Sr2Co2P2N (space group No. 12) by DFT-HSE06 → theoretical E_gap 0.00 eV